{"formula": "cubic Mn3Pb", "sg": "Fm-3m", "xc": "r2SCAN meta-GGA", "remark": "not the ground state", "formation energy [eV per atom]": 0.28}
{"formula": "Li2BaP2", "sg": "I4/mmm", "xc": "DFT (PBEsol)", "formation energy [eV per atom]": -0.88}
{"formula": "rhombohedral Al2RuGa3", "sg": "R-3m", "xc": "PET-OMat-S (machine-learned potential)", "formation energy [eV per atom]": -0.02}
{"formula": "Cs2CaMgI2Br4", "sg": "I4/mmm", "xc": "HSE06 hybrid DFT", "remark": "doubtful: it includes the strain energy of another functional's geometry", "formation energy [eV per atom]": -1.87}